According to r²SCAN+rVV10, monoclinic Y<sub>6</sub>ScAlN<sub>8</sub> in P2/m, No. 10 has a m<sub>h</sub>* (harmonic average over directions) of 0.395 m_e. According to DFT (r2SCAN), orthorhombic Pb<sub>3</sub>SnS<sub>4</sub> in Pmn2<sub>1</sub>, No. 31 has a lattice parameter a of 11.90 Å, a length of lattice vector b of 5.996 Å, a length of lattice vector c of 5.977 Å, a density ρ of 6.764 g/cc and an avg. NN distance r<sub>NN</sub> of 2.793 Å. At the SCAN level, tetragonal Ti<sub>4</sub>TaGe<sub>5</sub> in P4/mmm, No. 123 (remark: doubtful) shows an optical constant n at 193 nm of 1.587. At the DFT (r2SCAN) level, rhombohedral Ga<sub>4</sub>AlInN<sub>6</sub> in R3, No. 146 shows a density ρ of 5.882 g/cc, an avg. NN distance r<sub>NN</sub> of 1.939 Å, a lattice parameter a of 5.603 Å, a length of lattice vector c of 15.72 Å and an average In-site bond length (4 nearest neighbors) of 2.128 Å. At the DFT-LDA level, Ta2W6NbCo in Amm2 shows a N(E) within ~0.2 eV of E<sub>F</sub> of 0.670 states/eV per atom, a spin polarization ratio near the Fermi energy of 5.22 % and a maximum local spin moment of 1.229 μ_B. At the hybrid DFT (HSE06) level, orthorhombic ZrB in Pnma, No. 62 shows a bulk elastic modulus of 190 GPa. At the DFT (PBEsol) level, cubic Ti<sub>3</sub>Cu in Pm-3m, No. 221 (-1% isotropic strain within the (110) plane) shows a density ρ of 5.757 g/cc, an avg. NN distance r<sub>NN</sub> of 2.742 Å, a minimum first-shell distance around Ti of 2.742 Å and a first-shell Ti bond distance (max.) of 2.809 Å. According to DFT (PBEsol), orthorhombic CdMnSSe in Pmm2, No. 25 (at the lattice parameters of CdZnSSe) has an avg. NN distance r<sub>NN</sub> of 2.453 Å and an average Mn-site bond length (4 nearest neighbors) of 2.398 Å. According to DFT (PBEsol), trigonal MgBi<sub>2</sub>O<sub>6</sub> in P-31m, No. 162 has a C<sub>44</sub> of 46.85 GPa, a Poisson's ratio (Voigt–Reuss–Hill average) of 0.303, a longitudinal sound velocity v<sub>l</sub> (polycrystalline) of 4.651 km s⁻¹, a S-wave velocity of the polycrystalline material of 2.471 km s⁻¹ and a θ<sub>D</sub> from the mean sound velocity of 350.5 K. According to PET-OMAD-S (machine-learned potential), hexagonal TeSe in P6<sub>3</sub>/mmc, No. 194 has an arithmetic mean of the Voigt and Reuss shear moduli of 12.74 GPa, an aggregate Young's modulus Y (VRH) of 35.82 GPa, an energy relative to the P1 phase of 153.6 meV per atom and a Poisson's ratio (Voigt–Reuss–Hill average) of 0.406. According to DFT (PBEsol), hexagonal Gd<sub>2</sub>O<sub>3</sub> in P6<sub>3</sub>/mmc, No. 194 has a bulk elastic modulus of 136 GPa. In experiments on Gd2O3 (cubic C-type, Ia-3), the bulk modulus is 188 GPa (pressure derivative fixed at 4). According to hybrid DFT (HSE06), Sr2PdI in P2_1/m has a N(E) within ~0.2 eV of E<sub>F</sub> of 0.267 states/eV per atom. According to hybrid DFT (HSE06), tetragonal InGa<sub>2</sub> in I4/mmm, No. 139 ([100] axis strained by +3%, remaining dimensions unchanged) (remark: doubtful: differences from other cells or methods may come from unequal k-meshes, smearings or other settings) has a total energy per atom referenced to zero strain of 3.095 meV per atom and a uniaxial tensile stress (negative in compression) of 0.903 GPa. At the MACE-MPA-0 (machine-learned potential) level, trigonal PbBi<sub>2</sub>O<sub>6</sub> in P-31m, No. 162 shows a C<sub>44</sub> of 28.96 GPa, a Poisson's ratio (Voigt–Reuss–Hill average) of 0.299, a longitudinal sound velocity v<sub>l</sub> (polycrystalline) of 3.678 km s⁻¹, a S-wave velocity of the polycrystalline material of 1.968 km s⁻¹ and a θ<sub>D</sub> from the mean sound velocity of 255.8 K. According to hybrid DFT (HSE06), monoclinic SrAuO<sub>2</sub> in C2/m, No. 12 (uniaxial strain ε = -1.5% along [010]) (remark: doubtful: the k-points may have missed a band edge, or a crossing of bands) has a computed band gap of 3.00 eV. According to DFT (PBEsol), tetragonal EuAgTeF in P4/nmm, No. 129 has a C<sub>44</sub> of 28.24 GPa, a maximum local spin moment of 6.765 μ_B, a Poisson's ratio (Voigt–Reuss–Hill average) of 0.316, a longitudinal sound velocity v<sub>l</sub> (polycrystalline) of 3.320 km s⁻¹, a S-wave velocity of the polycrystalline material of 1.723 km s⁻¹ and a θ<sub>D</sub> from the mean sound velocity of 207.8 K.